First-principles data

According to DFT (r2SCAN), W-on-Hf substitutional defect near the amorphous HfO2/amorphous SiO2 heterointerface (d = 0.3 Å from interface 2 into a-HfO2, local coordination 7 × O) (remark: one site in one model; shallow levels aren't counted; includes a wider rearrangement of the stack) has a most stable defect charge state with the Fermi energy at the amorphous HfO2 valence-band edge of 2 e and a stable defect charge for the Fermi level at the bottom of the conduction band of amorphous HfO2 of -3 e.